## Mn2Co2Pd2GaAl in P-4m2, #115
DFT (r2SCAN) results
orbital-resolved DOS at E_F for Mn 3d (eV⁻¹ per Mn atom): 0.26
orbital-resolved DOS at E_F for Co 3d (eV⁻¹ per Co atom): 0.23
orbital-resolved DOS at E_F for Pd 4d (eV⁻¹ per Pd atom): 0.10
orbital-resolved DOS at E_F for Ga 4s (eV⁻¹ per Ga atom): 0.036
orbital-resolved DOS at E_F for Ga 4p (eV⁻¹ per Ga atom): 0.24
orbital-resolved DOS at E_F for Al 3p (eV⁻¹ per Al atom): 0.23

## La2RhAuC in P4/mmm, #123
DFT (r2SCAN) results
orbital-resolved DOS at E_F for La 5d (eV⁻¹ per La atom): 0.49
orbital-resolved DOS at E_F for La 4f (eV⁻¹ per La atom): 0.063
orbital-resolved DOS at E_F for Rh 4d (eV⁻¹ per Rh atom): 0.29
orbital-resolved DOS at E_F for Au 5d (eV⁻¹ per Au atom): 0.050
orbital-resolved DOS at E_F for C 2p (eV⁻¹ per C atom): 0.11

## ScAuZn in P-6m2
DFT (r2SCAN) results
orbital-resolved DOS at E_F for Sc 3d (eV⁻¹ per Sc atom): 0.81
orbital-resolved DOS at E_F for Au 5d (eV⁻¹ per Au atom): 0.059
orbital-resolved DOS at E_F for Zn 3d (eV⁻¹ per Zn atom): 0.007

## SrYSe2 in R-3m
r²SCAN+rVV10 results
orbital-resolved DOS at E_F for Sr 4d (eV⁻¹ per Sr atom): 0.34
orbital-resolved DOS at E_F for Y 4d (eV⁻¹ per Y atom): 0.95
orbital-resolved DOS at E_F for Se 4p (eV⁻¹ per Se atom): 0.061

## Mg2Pd3In5 in Cmc21
DFT (r2SCAN) results
orbital-resolved DOS at E_F for Pd 4d (eV⁻¹ per Pd atom): 0.17
orbital-resolved DOS at E_F for In 5s (eV⁻¹ per In atom): 0.11
orbital-resolved DOS at E_F for In 5p (eV⁻¹ per In atom): 0.40

## SrSn2Bi in P4/mmm
r²SCAN+rVV10 results
orbital-resolved DOS at E_F for Sr 4d (eV⁻¹ per Sr atom): 0.37
orbital-resolved DOS at E_F for Sn 5s (eV⁻¹ per Sn atom): 0.070
orbital-resolved DOS at E_F for Sn 5p (eV⁻¹ per Sn atom): 0.72
orbital-resolved DOS at E_F for Bi 6s (eV⁻¹ per Bi atom): 0.072
orbital-resolved DOS at E_F for Bi 6p (eV⁻¹ per Bi atom): 0.41

## RuRh2Zn in P4/mmm
DFT (r2SCAN) results
orbital-resolved DOS at E_F for Ru 4d (eV⁻¹ per Ru atom): 0.99
orbital-resolved DOS at E_F for Rh 4d (eV⁻¹ per Rh atom): 0.52
orbital-resolved DOS at E_F for Zn 3d (eV⁻¹ per Zn atom): 0.013

## Mn7Sb(PO4)12 in P1, #1
r²SCAN+U results
orbital-resolved DOS at E_F for Mn 3d (eV⁻¹ per Mn atom): 0.090
orbital-resolved DOS at E_F for Sb 5s (eV⁻¹ per Sb atom): 0.002
orbital-resolved DOS at E_F for Sb 5p (eV⁻¹ per Sb atom): 0.003
orbital-resolved DOS at E_F for P 3p (eV⁻¹ per P atom): 0.004
orbital-resolved DOS at E_F for O 2p (eV⁻¹ per O atom): 0.41